Calculated properties

When an inhibitor layer of (tert-butyl)(dimethylamino)dimethylsilane (bound by SiMe2(tBu)(NMe2) → SiC8H20N* + ½ H2) on clean Ru(0001) surface (supercell area of 1.57 nm²) is calculated with optB88-vdW//r2SCAN+rVV10 (remark: r2SCAN+rVV10 missed its lab check on layers' densities and losses), the saturated surface coverage, with filling stopped when sites run out or the energy gain per further molecule is more than 1.1 eV below that of the first is 1.9 molecules per nm².

We ran rev-vdW-DF2//r2SCAN+rVV10 on an inhibitor layer of trimethoxy(propyl)silane (bound by Si(nPr)(OMe)3 → SiC6H15O3* + ½ H2) on clean Co(0001) surface (supercell area of 1.47 nm²) (remark: r2SCAN+rVV10 missed its lab check on layers' densities and losses; a molecule has in effect broken) and found that its saturated surface coverage, with filling stopped when sites run out or the energy gain per further molecule is more than 0.5 eV below that of the first is 1.4 molecules per nm².

When an inhibitor layer of (dimethylamino)trimethylsilane (bound by SiMe3(NMe2) + H* → SiC3H9* + C2H7N) on Si0.5Ge0.5(100) whose mixed Si-Ge dimers bear OH on Si and H on Ge, on alternating sides of the row (supercell area of 1.22 nm²) is calculated with ωB97M-V//r2SCAN+rVV10 (remark: r2SCAN+rVV10 missed its lab check on layers' densities and losses), the saturated surface coverage, with filling stopped when sites run out or the energy gain per further molecule is more than 0.5 eV below that of the first is 3.3 molecules per nm².

We ran optB88-vdW//r2SCAN+rVV10 on an inhibitor layer of (dimethylamino)trimethylsilane (bound by SiMe3(NMe2) + H* → SiC3H9* + C2H7N) on amorphous Ta2O5 film surface with an areal OH density of 4.7/nm² (supercell area of 1.27 nm²) (remark: r2SCAN+rVV10 missed its lab check on layers' densities and losses; one patch of a glass that a learned potential made; the slab has a lower form) and found that its saturated surface coverage, with filling stopped when sites run out or the energy gain per further molecule is more than 0.7 eV below that of the first is 3.9 molecules per nm².

When an inhibitor layer of butanethiol (bound by BuSH → C4H9S* + ½ H2) on bare W(110) (1.48 nm² cell) is calculated with r2SCAN+rVV10 (remark: this method missed its lab check on layers' densities and losses), the saturated surface coverage, with filling stopped when sites run out or the energy gain per further molecule is more than 2.0 eV below that of the first is 6.1 molecules per nm².

When an inhibitor layer of 3-hexyne (bound by hexyne → C6H9* + ½ H2) on clean c-TaN(100), distorted (supercell area of 1.54 nm²) is calculated with RPBE//r2SCAN+rVV10 (remark: r2SCAN+rVV10 missed its lab check on layers' densities and losses; its electronic state is in doubt), the saturated surface coverage, with filling stopped when sites run out or the energy gain per further molecule is more than 1.5 eV below that of the first is 2.6 molecules per nm².

When an inhibitor layer of dichlorodimethylsilane (bound by SiMe2Cl2 → SiC2H6Cl* + Cl*) on clean Cu(111) surface (supercell area of 1.48 nm²) is calculated with r2SCAN+rVV10 (remark: this method missed its lab check on layers' densities and losses; this layer may not form), the saturated surface coverage, with filling stopped when sites run out or the energy gain per further molecule is more than 0.5 eV below that of the first is 2.0 molecules per nm².

When an inhibitor layer of dichlorodimethylsilane (bound by SiMe2Cl2 + H* → SiC2H6Cl* + HCl) on amorphous HfO2 film surface with an areal OH density of 6.7/nm² (supercell area of 1.19 nm²) is calculated with rev-vdW-DF2//r2SCAN+rVV10 (remark: r2SCAN+rVV10 missed its lab check on layers' densities and losses; one patch of a glass that a learned potential made), the saturated surface coverage, with filling stopped when sites run out or the energy gain per further molecule is more than 1.1 eV below that of the first is 3.3 molecules per nm².

When an inhibitor layer of aniline (bound by aniline → C6H6N* + H*) on bare Si-Co-Si-terminated CoSi2(111) surface (supercell area of 1.10 nm²) is calculated with r2SCAN+rVV10 (remark: this method missed its lab check on layers' densities and losses), the saturated surface coverage, with filling stopped when sites run out or the energy gain per further molecule is more than 0.6 eV below that of the first is 3.6 molecules per nm².

When an inhibitor layer of benzaldehyde (bound by benzaldehyde → benzaldehyde*) on TiN (100), bare (supercell area of 1.78 nm²) is calculated with RPBE//r2SCAN+rVV10 (remark: r2SCAN+rVV10 missed its lab check on layers' densities and losses; some of the full layer's molecules are radicals), the saturated surface coverage, with filling stopped when sites run out or the energy gain per further molecule is more than 0.5 eV below that of the first is 2.8 molecules per nm².

We ran r2SCAN+rVV10 on an inhibitor layer of 1-hexene (bound by BuCHCH2 → BuCHCH2*) on clean Mo(110) surface (supercell area of 1.54 nm²) (remark: this method missed its lab check on layers' densities and losses; another form of the layer is likelier) and found that its saturated surface coverage, with filling stopped when sites run out or the energy gain per further molecule is more than 0.7 eV below that of the first is 3.3 molecules per nm².